{"formula": "ZrGe2(010) (Cmcm) covered by Co(100) (Fm-3m)", "xc": "r2SCAN+rVV10", "work of separation [J/m²]": 3.54, "shortest distance across [Å]": 2.49, "contact potential [eV]": 0.865}
{"formula": "Li2CN2(100) (I4/mmm) covered by SrSn(010) (Cmcm), lattice match 2", "xc": "r2SCAN+rVV10", "shortest distance across [Å]": 2.67, "interface dipole [eV]": -0.225}
{"formula": "ZnO(10-10) (P63mc) covered by C(100) (Fd-3m), lattice match 3", "xc": "r2SCAN+rVV10", "work of separation [J/m²]": 2.69, "shortest distance across [Å]": 1.44, "interface dipole [eV]": 1.29}
{"formula": "C2/c BiVO4(110) on Fd-3m Si(111)", "xc": "r2SCAN+rVV10", "shortest distance across [Å]": 1.66}
{"formula": "ZnSe(110) (F-43m) covered by Bi2In4S9(001) (P21/m)", "xc": "r2SCAN+rVV10", "work of separation [J/m²]": 0.783, "shortest distance across [Å]": 2.31, "interface dipole [eV]": -0.178}
{"formula": "I4/mmm ZrH2(101) on Fdd2 Ba3P4(010)", "xc": "r2SCAN+rVV10", "shortest distance across [Å]": 2.25, "interface dipole [eV]": 1.34}
{"formula": "HfGeTe4(010) (Cmc21) covered by Co2MnGe(110) (Fm-3m)", "xc": "r2SCAN+rVV10", "shortest distance across [Å]": 2.50, "interface dipole [eV]": -0.0883}
{"formula": "I-4 ZnAl2Se4(100) on I4/mmm K2HgO2(001)", "xc": "r2SCAN+rVV10", "work of separation [J/m²]": 0.174, "shortest distance across [Å]": 3.02, "interface dipole [eV]": 0.950}
{"formula": "Pm-3n Nb3Ge(110) on P-6m2 WC(10-10)", "xc": "r2SCAN+rVV10", "work of separation [J/m²]": 4.85, "shortest distance across [Å]": 2.04, "contact potential [eV]": -1.76}
{"formula": "I4/mcm Zr2Si(001) on Fm-3m ZrC(100)", "xc": "r2SCAN+rVV10", "work of separation [J/m²]": 3.39, "shortest distance across [Å]": 2.30, "contact potential [eV]": -0.0706}
{"formula": "Sr3P4(010) (Fdd2) covered by MgAl2Se4(0001) (R-3m)", "xc": "r2SCAN+rVV10", "work of separation [J/m²]": 0.256, "shortest distance across [Å]": 3.24, "interface dipole [eV]": 0.128}
{"formula": "KNbO3(010) (Amm2) covered by NbN(10-10) (P-6m2), lattice match 3", "xc": "r2SCAN+rVV10", "remark": "this method failed a lab check: work of separation", "work of separation [J/m²]": 0.790}
{"formula": "Ca4Sb2O(001) (I4/mmm)/WSe2(0001) (P63/mmc) junction", "xc": "r2SCAN+rVV10 with HSE06 band edges", "valence offset (film less substrate) [eV]": 0.825, "conduction offset (film less substrate) [eV]": 0.774}
{"formula": "Ti4Ta2C5", "sg": "C2/m", "xc": "r²SCAN", "energy given off on taking up solid Ni [eV per Ni atom]": 0.21, "mass that the first step takes up as Ni [%]": 28.7}
{"formula": "BaSr7Ti8O24", "sg": "Pm-3m", "xc": "r²SCAN", "density [g/cm³]": 5.24, "energy above competing phases [meV/atom]": 3, "cohesive energy [eV/atom]": 6.45}
{"formula": "PtTeS on HfS2", "xc": "HSE06 with r2SCAN's spin-orbit shift", "calculated lower sheet's gap [eV]": 2.01, "calculated upper sheet's gap [eV]": 1.23}